Computed values

Calculations on Zn substituting for Hg (site 1 of 2) in CuHg2BS4 [I-4] (1 in 8) with DFT (r2SCAN) yield a substitution energy of -1.49 eV.
Calculations on Mn at the Pd position (site 3 of 4) in rhombohedral Pd₂₀Te₇ [R-3, No. 148] (1 out of 20) with DFT-PBEsol yield a substitution energy of 0.64 eV.
With DFT (LDA), we obtain for Cd at the In position in orthorhombic AgInTe₂ [Pna2₁, No. 33] (1 out of 8) (remark: doubtful: it includes the strain energy of another functional's geometry) a substitution energy of 0.39 eV.
With DFT-PBEsol, we obtain for Au at the Ag position in monoclinic Ag₄Al [C2/m, No. 12] (1 out of 24) a substitution energy of -0.32 eV.
With r2SCAN+D3(BJ), we obtain for S substituting for Te (site 5 of 5) in MgCd4Te5 [R3m] (1 in 20) (remark: doubtful: it includes the strain energy of another functional's geometry) a substitution energy of -0.58 eV.
With PET-OMat-S (machine-learned potential), we obtain for Ga at the In position (site 1 of 2) in trigonal InBP₂ [P3m1, No. 156] (1 out of 8) a substitution energy of -1.05 eV.
Calculations on Sb at the As position in orthorhombic Sc₄AsTe₃ [Cmmm, No. 65] (1 out of 4) with SevenNet-0 (machine-learned potential) yield a substitution energy of 0.70 eV.
With DFT-PBEsol, we obtain for Si at the P position in orthorhombic NaHgPO₄ [Cmcm, No. 63] (1 out of 4) a substitution energy of 1.52 eV.
Calculations on Al at the Cu position in orthorhombic Ba₂CuO₃ [Immm, No. 71] (1 out of 5) with r2SCAN+D4 yield a substitution energy of -3.90 eV.
With hybrid DFT (HSE06), we obtain for Sb at the W position (site 4 of 4) in trigonal W₂SSe₃ [P3m1, No. 156] (1 out of 12) (remark: doubtful: it includes the strain energy of another functional's geometry) a substitution energy of 5.22 eV.
Calculations on Cd substituting for Pt in PtS [P42/mmc] (1 in 16) with BEEF-vdW yield a substitution energy of 0.09 eV.
Calculations on Zr at the Hf position (site 2 of 4) in tetragonal Hf₉TiIn₂ [P4/mmm, No. 123] (1 out of 18) with r2SCAN+D3(BJ) yield a substitution energy of -0.13 eV.
With hybrid DFT (HSE06), we obtain for Si substituting for Al (site 1 of 2) in Sc3In2Al3N8 [P2/m] (1 in 6) (remark: doubtful: it includes the strain energy of another functional's geometry) a substitution energy of 2.86 eV.
Calculations on Si at the N position in trigonal In₆NP₅ [P3m1, No. 156] (1 out of 4) with DFT (LDA) (remark: doubtful: it includes the strain energy of another functional's geometry) yield a substitution energy of 0.35 eV.
With DFT-PBEsol, we obtain for Ta at the vanadium position in tetragonal MgV₂Ga₄ [I4/mmm, No. 139] (1 out of 8) (remark: doubtful: the cells may be in different spin or electronic states, so their differences needn't come from the stated change) a substitution energy of 0.21 eV.
With BEEF-vdW, we obtain for Bi at the Ge position (4-fold site) in orthorhombic Y₂Pd₄GaGe₃ [C222, No. 21] (1 out of 9) (remark: doubtful: it includes the strain energy of another functional's geometry) a substitution energy of 0.96 eV.